Simulation summary

Calculations on the band of the symmetric Ge-H stretch of GeH2 bonded to two Ge (one mode per cell) at the reacting site after the step Ge2H6(g) → Ge2H5* + H* (at the two atoms of one dimer (bare Ge and bare Ge)) on Si (001) (2×1 phase, H-capped elsewhere) (cell covering 2.4 square nanometres) with r²SCAN+rVV10 (remark: not checked against measurements; the product may have lower forms) yield an infrared band strength per cell for out-of-plane polarisation of 21 km/mol.

Calculations on the band of the O-H stretch of weakly hydrogen-bonded OH bonded to Ga (one mode per cell) at the reacting site before the step O-H* + MoO2Cl2 → O-MoO2Cl* + HCl on a-InGaZnO₄ terminated by OH at an areal density of 6.9 nm⁻² (cell covering 1.2 square nanometres) with DFT (PBEsol) (remark: not checked against measurements; one small patch, and a learned potential made the glass) yield an infrared band strength per cell for out-of-plane polarisation of 0.0 km/mol.

Calculations on the band of the torsion of OH bonded to Si (one mode per cell) at the reacting site before the step O-H* + SiMe3(NC4H8) → O-SiMe2(NC4H8)* + CH4 on a-SiO₂ terminated by OH at an areal density of 4.1 nm⁻² (cell covering 1.5 square nanometres) with r²SCAN+rVV10 (remark: not checked against measurements; one small patch, and a learned potential made the glass; less sure, as it couples to atoms that were held) yield an infrared band strength per cell for out-of-plane polarisation of 13 km/mol.

With DFT (PBEsol), we obtain for the band of the bend of NH bonded to Ru and Si (mixed with the bend of CH bonded to two C and Ru; the higher in wavenumber of 2 such; one mode per cell) at the reacting site after the step N-H* + Ru(EtCp)(dmpd) → N-Ru(EtCp)* + Hdmpd (dmpd = 2,4-dimethylpentadienyl) on β-Si3N4(0001) with 6.0 NH2 and 6.0 NH per nm² (1.5 nm² cell) (remark: not checked against measurements; the product may have lower forms) an infrared band strength per cell for out-of-plane polarisation of 17 km/mol.